First-principles data

CsBiTiS4 in P21 / r²SCAN+rVV10 / ΔH_f: -1.16 eV atom⁻¹
monoclinic Cd2Cs4Se3Te in Cm, no. 8 / r²SCAN+rVV10 / volume per atom: 39.6 Å^3/atom
rhombohedral Al8Cr in R-3, no. 148 / DFT (r2SCAN) / ΔH_f: -0.05 eV atom⁻¹
tetragonal Ag2Li10O7 in I-4m2, no. 119 / DFT (r2SCAN) / density: 3.71 g/cm3